DFT results

crystal & symmetry & system & method & result \\
\hline
LaScPd6 & #123 & substitutional gold impurity at the palladium site (next to 8 Pd and 4 Sc), 1 in 24 & DFT-PBEsol & mean density of states in a window of roughly ±0.4 eV centred on E_F 0.448 states/eV per atom \\
Co2Pt2Ni3 & R3m & - & DFT-r2SCAN & mean density of states in a window of roughly ±0.4 eV centred on E_F 1.002 states/eV per atom; degree of spin polarisation around E_F -70.22 %; highest spin magnetic moment among all atomic sites 2.019 μ_B \\
Co2AlSi2 & #164 & - & r2SCAN+rVV10 & mean density of states in a window of roughly ±0.4 eV centred on E_F 0.318 states/eV per atom \\
Rh6NiAl5 & #65 & - & PBEsol+SOC & mean density of states in a window of roughly ±0.4 eV centred on E_F 0.541 states/eV per atom; highest spin magnetic moment among all atomic sites 0.502 μ_B; largest magnitude of the atomic orbital moment μ_L 0.060 μ_B \\
YScCu & #129 & neutral vacancy on the copper sublattice, 24-atom cell & HSE12s & mean density of states in a window of roughly ±0.4 eV centred on E_F 0.893 states/eV per atom \\
Y5SnTe4 & I4/m & neutral Y vacancy (next to 2 Sn and 4 Te), 30-atom cell & DFT-r2SCAN & mean density of states in a window of roughly ±0.4 eV centred on E_F 0.384 states/eV per atom \\
CuAl2-type Cr2B & - & substitutional tellurium impurity at the boron site, 1 in 8 & r2SCAN+SOC & mean density of states in a window of roughly ±0.4 eV centred on E_F 0.834 states/eV per atom \\
Pt5S4Se5Te & #156 & substitutional indium impurity at the platinum site (site 3 of 5), 1 in 15 & rVV10 & mean density of states in a window of roughly ±0.4 eV centred on E_F 0.298 states/eV per atom \\
Sr2RuCoSi2 & #115 & neutral vacancy on the silicon sublattice, 24-atom cell & DFT-PBEsol & mean density of states in a window of roughly ±0.4 eV centred on E_F 0.711 states/eV per atom \\
Nb5Si3 & #193 & substitutional platinum impurity at the silicon site, 8.33% Pt & DFT-HSE06 & mean density of states in a window of roughly ±0.4 eV centred on E_F 0.469 states/eV per atom \\
MgCd2Sn2Se5 & #8 & neutral vacancy on the tin sublattice (site 2 of 2), 30-atom cell & r2SCAN+SOC & mean density of states in a window of roughly ±0.4 eV centred on E_F 0.226 states/eV per atom \\
Ir3Al4 & R-3m & neutral Al-on-Ir antisite (11-fold site), 28-atom cell & AM05 & mean density of states in a window of roughly ±0.4 eV centred on E_F 0.290 states/eV per atom \\